Relaxed structures from a DFT study of interstitial Rh in GaN (P63mc)

They can include metastable forms, forms that only their symmetry keeps from distorting, and reference structures, such as a clean host or a free molecule. Many lattices were held, and may come from another functional. Learned potentials proposed many of the starting structures, and made any amorphous part.

A supercell with the defect (78 Ga, 78 N and 1 Rh atoms, charge +3), relaxed in r2SCAN:
157
Lattice="11.1438 -2.7574 5.1846 -1.592 -8.2721 10.3692 6.3679 -5.5148 -10.3692" pbc="T T T"
N 7.962 -6.435 -8.425
Ga 6.356 -7.362 -7.776
N 6.365 -7.355 -5.825
N 12.726 -7.363 -5.82
N 9.547 -7.348 -5.812
N 4.778 -4.599 -5.827
Ga 6.399 -9.188 -5.174
Ga 9.56 -9.187 -5.18
Ga 4.78 -6.43 -5.183
Ga 7.948 -6.424 -5.2
Ga 11.147 -6.444 -5.179
N 7.941 -6.409 -3.253
N 6.38 -9.194 -3.205
N 9.552 -9.172 -3.198
N 12.728 -9.2 -3.205
N 15.918 -9.191 -3.235
N 4.782 -6.433 -3.232
N 11.164 -6.422 -3.241
N 3.19 -3.672 -3.231
N 6.362 -3.667 -3.239
Ga 9.548 -7.288 -2.67
Ga 4.781 -10.116 -2.591
Ga 7.968 -10.114 -2.609
Ga 11.137 -10.112 -2.608
Ga 14.334 -10.115 -2.594
Ga 12.74 -7.352 -2.591
Ga 15.908 -7.359 -2.591
Ga 6.371 -7.344 -2.594
Ga 4.779 -4.592 -2.593
Ga 7.95 -4.576 -2.598
N 6.19 -12.97 -0.714
N 9.549 -7.151 -0.713
N 11.163 -4.567 -0.653
N 4.783 -10.116 -0.637
N 7.994 -10.131 -0.583
N 11.107 -10.13 -0.583
N 14.319 -10.116 -0.636
N 3.191 -7.353 -0.634
N 6.377 -7.358 -0.635
N 12.732 -7.363 -0.636
N 4.777 -4.594 -0.64
N 7.943 -4.549 -0.647
N 3.182 -1.825 -0.634
Ga 7.678 -12.109 -0.134
Ga 11.422 -12.106 -0.136
Ga 9.55 -8.87 -0.132
Ga 4.682 -11.948 -0.004
Ga 14.42 -11.944 0
Ga 3.18 -9.183 0.002
Ga 6.341 -9.176 0.036
Ga 12.762 -9.18 0.035
Ga 4.774 -6.428 0.009
Ga 7.911 -6.357 -0.001
Ga 11.196 -6.368 -0.005
Ga 14.339 -6.434 0.002
Ga 3.189 -3.681 0.006
Ga 6.35 -3.658 0.003
Ga 9.563 -3.683 -0.007
Ga 1.546 -1 -0.001
Rh 9.551 -11.029 0.709
N 4.774 -11.943 1.94
N 8.001 -11.925 1.907
N 11.102 -11.922 1.909
N 14.328 -11.943 1.947
N 3.175 -9.189 1.949
N 9.552 -9.244 1.91
N 11.146 -6.45 1.938
N 7.957 -6.443 1.946
N 9.546 -3.683 1.946
N 9.547 -14.731 1.971
N 6.341 -9.179 1.971
N 12.762 -9.179 1.969
N 1.6 -6.431 1.969
N 4.772 -6.431 1.961
N 3.185 -3.679 1.958
N 6.363 -3.684 1.953
Ga 6.32 -12.891 2.586
Ga 12.778 -12.893 2.592
Ga 4.745 -10.109 2.602
Ga 14.355 -10.106 2.607
Ga 3.184 -7.354 2.605
Ga 6.352 -7.334 2.609
Ga 9.553 -7.311 2.589
Ga 12.753 -7.334 2.605
Ga 1.597 -4.596 2.604
Ga 4.771 -4.596 2.603
Ga 7.954 -4.591 2.595
Ga 11.131 -4.602 2.587
Ga 3.17 -1.859 2.607
Ga 6.37 -1.863 2.605
Ga 9.553 -12.957 2.666
Ga 7.878 -10.066 2.666
Ga 11.226 -10.063 2.671
N 14.28 -15.636 4.533
N 6.376 -12.854 4.516
N 12.728 -12.863 4.524
N 1.601 -10.115 4.548
N 4.768 -10.11 4.547
N 9.552 -7.381 4.518
N 12.742 -7.353 4.549
N 7.95 -4.602 4.543
N 11.109 -4.634 4.535
N 9.557 -12.866 4.568
N 7.96 -10.114 4.568
N 11.155 -10.106 4.575
N 3.189 -7.353 4.564
N 6.37 -7.357 4.558
N 1.611 -4.594 4.563
N 4.776 -4.598 4.563
Ga 12.709 -14.709 5.187
Ga 7.956 -11.954 5.197
Ga 4.771 -11.945 5.182
Ga 11.152 -11.946 5.205
Ga 3.182 -9.189 5.195
Ga 6.352 -9.197 5.19
Ga 9.553 -9.196 5.205
Ga 12.757 -9.182 5.212
Ga 11.141 -6.46 5.185
Ga 1.598 -6.431 5.186
Ga 4.779 -6.435 5.189
Ga 7.97 -6.436 5.169
Ga 6.366 -3.686 5.197
Ga 9.535 -3.687 5.183
N 12.734 -14.704 7.135
N 7.961 -11.955 7.133
N 11.152 -11.943 7.142
N 6.371 -9.214 7.128
N 9.558 -9.193 7.144
N 7.992 -6.43 7.117
N 11.156 -6.436 7.133
N 3.182 -9.175 7.164
N 1.577 -6.441 7.169
N 4.793 -6.44 7.171
Ga -0.053 -7.385 7.695
Ga 6.426 -7.38 7.699
Ga 9.559 -12.856 7.769
Ga 12.735 -12.868 7.783
Ga 1.591 -10.11 7.777
Ga 4.773 -10.109 7.777
Ga 7.97 -10.121 7.769
Ga 11.154 -10.107 7.783
Ga 9.573 -7.354 7.775
Ga 3.185 -7.342 7.759
N 4.766 -10.083 9.732
N 7.986 -10.133 9.717
N 11.159 -10.104 9.739
N 6.546 -7.447 9.657
N 9.603 -7.353 9.727
N 3.183 -7.306 9.785
Ga 11.161 -11.943 10.354
Ga 6.405 -9.264 10.364
Ga 3.177 -9.21 10.405
Ga 9.559 -9.191 10.352
N 11.136 -11.977 12.306
N 6.35 -9.19 12.308
N 9.524 -9.184 12.303
Ga 7.947 -10.12 12.954
